First-principles data

Task: estimate the PW6B95-D3(BJ)//ωB97X-D3(BJ) result for the homogeneous gas reaction in which InCl3 and Al(C2H5)3 swap ligands to yield In(C2H5)Cl2 and Al(C2H5)2Cl (remark: not checked against measurements; the saddle lies below the separated products; part of the path wasn't followed, so the barrier may be higher).
Answer: enthalpy of activation at 298 K measured from the separated reactants along the singlet path -122.5 kJ mol⁻¹

Task: estimate the r2SCAN meta-GGA result for the Lomer edge dislocation in CdTe in F-43m (Burgers vector 1/2⟨110⟩, line along ⟨110⟩, glide plane (001), lowest core structure found, dipole array with cores 23 Å apart) (remark: not checked against measurements; the crystal between the cell's cores is strongly sheared).
Answer: prelogarithmic factor Kb²/4π 0.250 eV/Å and ΔV/L, averaged over the Cd and Te cores 2.6 Å³/Å

Q: What does rev-vdW-DF2 give for the activated complex for oxygen diffusion into the silicon-terminated (10-12) face of TaSi2 (O coverage 1.0 atoms/nm², between the most stable subsurface sites at depths of up to 2.15 Å and 2.15–4.3 Å)?
A: The lower transverse-mode frequency of oxygen in the rigid-lattice approximation is 540 cm-1 and the vibrational wavenumber of O in the frozen host (upper of two modes normal to the path) is 669 cm-1.

Q: What does HSE06 on r²SCAN geometries give for an In atom (neighbours O at 2.07, 2.07, 2.15, 2.16 and 2.29 Å; nearest metal Ga at 2.91 Å; 2.43 Å from the defect) at an O vacancy (charge +1; the missing O was bonded to 3 In; nearest metals In at 2.1 Å, In at 2.3 Å, In at 2.4 Å, Ga at 3.6 Å and Zn at 3.7 Å) in amorphous InGaZnO4 with a low mass density of 5.53 g cm⁻³ (remark: not checked against measurements; a learned potential made the glass; this method's Ga and In couplings were 30 to 70% too small in two measured radicals; the isotropic part lacks core polarization; this form is never the stable one in HSE06)?
A: The Fermi contact term for ¹¹⁵In is 119 MHz, the A_min(¹¹⁵In) (hyperfine principal value of smallest magnitude) is 114 MHz, the second-strongest principal hyperfine coupling to the indium-115 nucleus is 115 MHz and the strongest principal hyperfine coupling to the indium-115 nucleus is 128 MHz.